According to r2SCAN molecular dynamics, the recoil ejection of Si from the surface of Si(111), with one F on each top Si atom (kick along the outward normal to the Si atom, which has 4 Si-Si bonds to the surface and lies 2.36 Å below the highest atom, 1.15 nm² cell at 0 K) (remark: this method missed its lab check on differences between elements' cohesive energies; from the kinematics of one elastic head-on hit from behind, so not a sputtering threshold) has a minimum He ion energy to give the threshold recoil of 29.0 eV, a minimum Ne ion energy to give the threshold recoil of 13.0 eV, a minimum Ar ion energy to give the threshold recoil of 13.1 eV, a minimum Kr ion energy to give the threshold recoil of 16.8 eV, a minimum Xe ion energy to give the threshold recoil of 21.8 eV and a minimum electron energy to give the threshold recoil of 142 keV.
According to r2SCAN+rVV10, the (010) 180° domain wall in orthorhombic Pca21 HfO2 (tetragonal distortion pattern preserved, polar layers aligned, strain perpendicular to the polar axis of 0% along a and +1.5% along b) (remark: not checked against measurements) has a wall energy of 380.2 mJ/m², a barrier for the whole wall to move one step (with oxygen staying in its cation tetrahedron) of 81.5 mJ/m², a field that removes the barrier for the whole wall to move at 0 K (with oxygen staying in its cation tetrahedron) of 5.2 MV/cm, a change in polarization across the wall (with oxygen staying in its cation tetrahedron) of 103.8 μC/cm² and an expansion across the wall of 8 pm.
At the LAK on r2SCAN geometries level, an O atom (bonded to 2 Ga and 1 Zn; 3.45 Å from the defect) at an O vacancy holding one H (charge -1; as H on metal; the missing O was bonded to 3 Ga; nearest metals Ga at 1.6 Å, Ga at 1.7 Å, Ga at 2.2 Å, Ga at 3.2 Å and Ga at 3.3 Å) in Ga-Zn-O in the amorphous phase (Ga:Zn at. ratio 5:1) (remark: such values missed their lab check; a learned potential made the glass; metals trap two of the electrons; the sign means little, as η is near 1) shows a quadrupole coupling C_Q of ¹⁷O of -4.39 MHz.
At the PBE0-D3(BJ) on r2SCAN+rVV10 geometries level, the reaction Si-C + HCl → Si-Cl + H-C of one molecule with one Si-C bond in hydrogenated amorphous silicon carbide (SiC:H) with 42% H (modelled as Si40C44H60) (at one 1.88 Å bond picked as typical, with the attacked Si bonded to 4 C, and the leaving C to 2 H and 2 Si at angles of 107°, 108° and 111° to the bond) (remark: the same calculation in r2SCAN+rVV10 missed its lab check on reaction energies; the glass is a bond-switching model) shows a reaction energy (from the free gas and the empty glass, negative if favourable) of 1.00 eV.
At the DD-r2SCAN level, a C interstitial in monoclinic zirconia (total magnetization (μB): 1 for q = -1, 0 for q = -2, metastable minimum for q = -1) (remark: one charge is never the lowest (negative U)) shows a transition level above valence band (-1/-2) of 3.65 eV and a transition level below conduction band (-1/-2) of 2.36 eV.
According to optB88-vdW//rev-vdW-DF2, AlH(CH3)2* → Al(CH3)2* + H* on F-precovered, Al-terminated Al3Ti(110) (15.0 F/nm²) (simulation cell of 1.4 nm² in the surface plane) (remark: this method puts whole depositions too far uphill; the surface itself rearranges; an adsorbed state may be short-lived; the layer has a lower arrangement that the search missed; may include a further rebuilding of the surface) has a reaction energy (each species adsorbed separately) of -1.24 eV.
At the r2SCAN level, Si on Al's site next to a vacancy of N in wurtzite AlN (P63mc) (net spin 1 μB at charge -1 and 0 μB at charge -2, in a metastable form at charge -2) (remark: one charge is never the lowest (negative U); this method missed its lab check) shows a transition level above valence band (-1/-2) of 4.83 eV and a transition level below conduction band (-1/-2) of 0.07 eV.
At the r2SCAN+rVV10 level, a regular Si-O bond near the interface of HfO2 on Si(001) (0.4 Å into the Si from interface 1, the upper (001) face of Si against HfO2, total charge 0, reaction: among the atoms of Si-O + HF, a step that breaks Si-O, Hf-O, O-Hf, O-H, Hf-F, Hf-O, O-Hf, Hf-O and Hf-F and forms Si-F, O-H, O-Hf, O-Hf, Hf-O, Hf-O and O-Hf) (remark: one path at one site in one model; a more direct path may be much lower; may include a change elsewhere in the stack; not checked against measurements) shows a forward barrier of 2.54 eV and a reverse barrier of 0.28 eV.
At the r2SCAN+rVV10 level, zinc blende AlN with Ga on 8.33% of the cation sites and Gd on 8.33% of the cation sites (stress-free, one quasi-random Al40Ga4Gd4N48 cell) shows a mean Bader charge of Al of 2.49 e, a mean Bader charge of Gd of 1.84 e, a mean Bader charge of Ga of 1.60 e and a mean Bader charge of N of -2.36 e.
At the r2SCAN+rVV10 level, Br-covered Al(100) at a coverage of 0.8 Br atoms/nm², starting from the clean surface (lateral cell area of 1.27 nm²) shows a mean Bader charge (added Br bonded to 2 Al) of -0.84 e and a mean Br-Al bond length (added Br bonded to 2 Al) of 2.560 Å.
According to DD-r2SCAN, the Si vacancy in ZrSiO4 (zirconium silicate) (I41/amd, tetragonal) (total magnetization (μB): 1 for q = -1, 0 for q = -2, metastable minimum for q = -2) (remark: one charge is never the lowest (negative U); one vibration describes it poorly; such barriers missed their lab check, and real ones can be far lower) has a classical capture barrier from the configuration-coordinate curves (electron capture at charge -1) of 0.72 eV, a Marcus capture barrier (electron capture at charge -1) of 0.15 eV and a Marcus capture barrier (hole capture at charge -2) of 0.71 eV.
According to binary-encounter-Bethe (BEB) theory on G0W0 levels//ωB97X-D3(BJ), gaseous P(NEt2)2(OH) (name: bis(diethylamino)(hydroxy)phosphine) (remark: not checked against measurements) has an electron-impact ionization rate coefficient (Maxwellian electrons, kT = 2 eV) of 1.1e-15 m³/s, an electron-impact ionization rate coefficient (Maxwellian electrons, kT = 3 eV) of 7.8e-15 m³/s, an electron-impact ionization rate coefficient (Maxwellian electrons, kT = 5 eV) of 4.7e-14 m³/s and an electron-impact ionization rate coefficient (Maxwellian electrons, kT = 10 eV) of 2.4e-13 m³/s.